Ta4Ir in I4/m, #87, Co_Ir center, sublattice concentration 1/5
functional: r2SCAN meta-GGA
density of states N(E) averaged over approximately EF ± 0.4 eV: 0.679 states/eV per atom

Hf2ZnAl3 in R-3m, #166
functional: LAK
density of states N(E) averaged over approximately EF ± 0.4 eV: 0.379 states/eV per atom

AlBiSe in P21/m, #11, freestanding sheet, 1 layer thick
functional: HSE06+D3
conduction band minimum below the vacuum level: 2.96 eV

Sc3Ru2Co in P4/mmm, #123
functional: HSE06 hybrid DFT
density of states N(E) averaged over approximately EF ± 0.2 eV: 0.362 states/eV per atom

CuC2NH2Br, Te substituting for Br in a sheet, 16.7% Te
functional: HSE06 hybrid DFT
remark: doubtful
calculated maximum gap around the Fermi energy: 0.945 eV

Mg3Au2Zn in P4/mmm, neutral Au vacancy, 24-atom cell
functional: r2SCAN meta-GGA
density of states N(E) averaged over approximately EF ± 0.4 eV: 0.280 states/eV per atom

Mo3VTe8 in P-6m2, #187, Vac_Te^{×} center (site 3 of 4), 36-atom supercell, elemental reference states
functional: r2SCAN meta-GGA
remark: doubtful: it includes the strain energy of another functional's geometry
ΔEf: 1.78 eV

Ta3Ni4(100) surface in I4/mmm, #139, 7.8 Å thick film
functional: HSE06 hybrid DFT
remark: doubtful: it includes the strain energy of another functional's geometry
surface energy per unit area: 3.14 J m⁻²

VPd3 in P63/mmc, #194, Ag_Pd center, sublattice concentration 1/18
functional: HSE06 hybrid DFT
net spin magnetic moment per cell: 12.48 μ_B

Sc2Hf2Zr in R-3m, #166
functional: MACE-MPA-0 (machine-learned potential)
bulk modulus B: 61 GPa

CsInBr2(001) surface in C2/c, #15, 13.3 Å thick film
functional: mTASK
valence band maximum below the vacuum level: 4.66 eV

NaCdAs(010) surface in Pnma, #62, 8.9 Å thick film
functional: MVS
valence band maximum below the vacuum level: 4.24 eV

Lu2ZrO5(001) surface in Cmcm, #63, 16.1 Å thick film
functional: r2SCAN meta-GGA
surface energy per unit area: 1.51 J m⁻²

Ba2CuZn(11-20) surface in R3m, #160, 4.5 Å thick film
functional: r2SCAN meta-GGA
WF: 2.42 eV

VPt5Ni6 in Immm, #71, Vac_Ni^{×} center (next to 4 Ni, 6 Pt and 2 V), 36-atom supercell, elemental reference states
functional: PET-OMat-S (machine-learned potential)
ΔEf: 1.24 eV

AlB2-type YB2 in P6/mmm, (10-11) surface, 6.8 Å film
functional: HSE12
remark: doubtful: it includes the strain energy of another functional's geometry
surface energy per unit area: 1.98 J m⁻²